Compound & Symmetry & System & Functional & Calculated electronic band gap [eV] \\
\hline
ordered Hf$_{0.8}$Zr$_{0.2}$N & R$\bar{3}$m & at a pressure of 10 GPa & r2SCAN & 0.0 \\